Computed values

We ran GW (G0W0@r²SCAN) on ZrMo2O8 (P-3m1, No. 164) and found that its calculated minimum direct energy gap is 5.40 eV, its quasiparticle weight at the valence band maximum is 0.74, its Z_CBM is 0.79, its calculated SOC-corrected band gap is 5.29 eV and its calculated direct band gap with SOC is 5.35 eV. We ran DFT-HSE06 on InGaO3 (R-3) and found that its calculated minimum direct energy gap is 3.58 eV and its calculated SOC-corrected band gap is 3.42 eV. When InGaO3 (β-Ga2O3 type, C2/m) is measured, the band gap is 3.3 eV (approximate). We ran DFT-HSE06 on K2U3O8(IO3)4 (P-1, No. 2) and found that its calculated minimum direct energy gap is 4.06 eV, its calculated SOC-corrected band gap is 3.59 eV and its calculated direct band gap with SOC is 3.70 eV. When PaCu5 (F-43m, No. 216) is calculated with DFT-HSE06, the calculated minimum direct energy gap is 0.82 eV, the calculated SOC-corrected band gap is 0.26 eV and the calculated direct band gap with SOC is 0.61 eV.